When Al6WO12 (R-3) is calculated with GGA-PBEsol (remark: doubtful), the mean electron mass is 6.08 electron masses.
When Mn3Fe2NiAl6 (Cmmm) is calculated with MACE-MPA-0 (machine-learned potential), the shear modulus (Hill average) is 74.25 GPa, the Young's modulus (Hill average) is 186.0 GPa, the highest zone-centre vibration of the computed cell is 346.5 cm⁻¹, the energy of mixing from MnFeAl2 and MnNiAl2 in the P4/mmm structure is -0.737 meV/atom, the Poisson's ratio (Hill average) is 0.253 and the longitudinal speed of sound in a polycrystal is 6.376 km/s.
We ran r²SCAN on tetragonal PtS (at 3 GPa) and found that its change in volume is -2.097 %.
When YScC (P2/m) (+1.6% [010] uniaxial strain) is calculated with MVS, the calculated band gap is 0.0 eV.